Computed values

Calculations on luzonite-type In0.75Ga0.25As(1 0 0) surface in P-43m with DFT (r2SCAN) yield a surface formation energy of 0.79 J/m².
With DFT (r2SCAN), we obtain for Ir2MgNd2 in Immm a modulus of rigidity of 29 GPa and a modulus of elasticity in tension of 80 GPa.
With DFT (r2SCAN), we obtain for Zn5Pd4Sr2(1 3 3) surface in Fmmm an electron work function of 3.42 eV.
Calculations on BiCd2O2(AsO4) in Cmc21 with DFT (r2SCAN) yield a magnetic moment of 0.00 Bohr magnetons per atom.
Calculations on BaTe3 in P-421m with DD-r²SCANH with spin-orbit coupling yield a theoretical band-gap energy of 1.46 eV.
With DFT (r2SCAN), we obtain for an interstitial lithium atom (Li_i) in ordered Cd0.8Zn0.2O in R3m a relaxation volume of one Li interstitial of 4.2 Å³ and a change in the cell's net magnetic moment due to a single lithium interstitial of 0.00 μ_B.
Calculations on TlNa2Sb4 in Pbam with r²SCAN+rVV10 yield a magnetic moment of 0.00 Bohr magnetons per atom.
With DFT (r2SCAN), we obtain for Pd4MgCs7I24 in Cm a B0 of 11 GPa.
Calculations on CrB-type PtHf(1 3 1) surface with r²SCAN+rVV10 yield a surface formation energy of 2.32 J/m².
Calculations on AlMoRu2 in Fm-3m with DFT (r2SCAN) yield a modulus of rigidity of 122 GPa and a modulus of elasticity in tension of 317 GPa.
Calculations on Pt4Pd(1 1 0) surface in Immm with DFT (r2SCAN) yield a surface formation energy of 1.66 J/m².
Calculations on wadsleyite (magnesium orthosilicate) with an optimally tuned hybrid (PBE-based) yield a min. direct gap minus Eg (optimally tuned hybrid DFT) of 0.00 eV, a tuned fraction of short-range exact exchange of 36.1 % and a spread of the Wannier function used for tuning of 0.86 Å².
Calculations on GaRbTe2 in I4/mcm with hybrid DFT (HSE06) yield a magnetic moment of 0.00 Bohr magnetons per atom.
With DFT (r2SCAN), we obtain for PtCaP in I41md a modulus of rigidity of 44 GPa and a modulus of elasticity in tension of 115 GPa.
Calculations on ZnCu2SiSeS3 in Cm with r²SCAN+rVV10 yield a formation energy from the elements of -0.62 eV per atom.
Calculations on K2TeBr2Cl4(1 1 2) surface in I4/m with r²SCAN+rVV10 yield a surface formation energy of 0.19 J/m².
Calculations on SnMgCu2Te4 in I-42m with hybrid DFT (HSE06) yield a theoretical minimum direct band gap of 0.99 eV, a theoretical band gap including spin-orbit coupling of 0.76 eV, a volumetric mass density of 5.36 g/cm3 and a formation energy with respect to competing phases of 1 meV atom⁻¹.
With DFT (r2SCAN), we obtain for Gd15Bi16InO48 in R3 a volumetric mass density of 8.67 g/cm3, a formation energy with respect to competing phases of 86 meV atom⁻¹ and a cohesive energy of 5.34 eV per atom.
With DFT (r2SCAN), we obtain for the (10-2) surface of Mg3Au6Zn in P21/m (remark: on (10−2), next to Au) an Ea(H2(g) dissociative adsorption, r2SCAN) of 0.576 eV and a H2 dissociation TS energy (r2SCAN) of 0.58 eV.
With DFT (r2SCAN), we obtain for the (0001) surface of Pd6S in P-31c an electron work function of 5.32 eV.
With DFT (r2SCAN), we obtain for Ga3Co4Ge in Im-3m (elements: metals) a lowest E_f (antisite pair) of -0.05 eV.
With DFT (r2SCAN), we obtain for beta-molybdenum diboride a magnetic moment of 0.00 Bohr magnetons per atom.
With DFT (r2SCAN), we obtain for IrLa2O6 in P21/c a weak ferromagnetic magnetization μ_0M of 13.0 mT.
With DFT (r2SCAN), we obtain for SnCo3B in Pm-3m a B0 of 188 GPa.
With DFT (r2SCAN), we obtain for GaV3N(1 3 1) surface in Cmcm a surface formation energy of 2.19 J/m².
With DFT (PBEsol), we obtain for TiMg in Cmme a V/N of 19.1 Å3/atom.
With DFT (PBEsol), we obtain for Mo4N3 in Imm2 a modulus of rigidity of 194 GPa and a modulus of elasticity in tension of 494 GPa.
Calculations on Bi2Ag3Cs3 in R-3m with DFT (r2SCAN) (remark: with most of the surface rearranged) yield an area-weighted mean surface energy from the Wulff construction of 0.25 J/m², a fractional area of the dominant set of symmetry-equivalent faces on the Wulff polyhedron of 40 %, a flatness of the equilibrium crystal habit of 1.78, an equilibrium crystal shape (ECS) elongation of 1, a degree of sphericity of the equilibrium crystal habit of 0.86 and a 5 nm particle formation energy of -0.262 eV per atom.
With DFT (r2SCAN), we obtain for AgPd5Te8 in F-43m a V/N of 26.1 Å3/atom.
Calculations on Mo3Zn3N in Fd-3m with r²SCANh yield a max. atomic moment of 0.07 μ_B and a μ0M of 0.04 T.
With DFT (r2SCAN), we obtain for Na5H7Se4O18 in P-1 a volumetric mass density of 3.02 g/cm3, a formation energy with respect to competing phases of -2 meV atom⁻¹ and a cohesive energy of 3.64 eV per atom.
With DFT (r2SCAN), we obtain for interstitial N in Ag17In9 in Cm a relaxation volume of one N interstitial of 9.5 Å³ and a change in the cell's net magnetic moment due to a single nitrogen interstitial of 0.00 μ_B.